Computed values

compound, symmetry, system, method, result, measured
La2TiScO6, "R-3, #148", -, SevenNet-l3i5 (machine-learned potential), ΔE_f -3.35 eV/atom, -
smithsonite (ZnCO3), R-3c, -0.8% biaxial strain in the (0001) plane, GGA-PBEsol, static k value 10.0, "unstrained ZnCO3 (smithsonite, R-3c): static permittivity = 9.5"
VReS2Te2, P-6m2, "+3% biaxial strain in the (0001) plane, other dimensions held", PBE+D3(BJ), density of states N(E) averaged over approximately E_F ± 0.2 eV 0.712 states/eV per atom; total energy per atom referenced to zero strain 20.13 meV atom⁻¹; direction-averaged in-plane stress σ_ip (positive for tension) 4.886 GPa, -
MgZnSi2O6, R3, -, GGA-PBEsol, B_0 202 GPa, -